{"formula": "clean Si(001)-(2×1) terraces separated by rebonded SB steps", "case": "reaction AsH2C(CH3)3(g) → AsHC(CH3)3* + H* (dissociative adsorption) at the two atoms of the upper terrace's last dimer (bare Si and bare Si), 4.73 nm² cell", "xc": "transition-state theory on HSE06-D3(BJ)//r2SCAN+rVV10", "remark": "r2SCAN+rVV10 missed its lab check on barriers; a bare dimer is flat rather than buckled in some state; other bonds change too; the steps were kept buckled, though a level form with spins is lower in some methods", "log10 k (s⁻¹) for barrier crossing from the adsorbed state, 400 °C": 6.1, "log10 k (s⁻¹) for barrier crossing from the adsorbed state, 600 °C": 7.6, "log10 k (s⁻¹) for barrier crossing from the adsorbed state, 800 °C": 8.6, "log10 k (s⁻¹) for barrier crossing from the adsorbed state, 1000 °C": 9.3}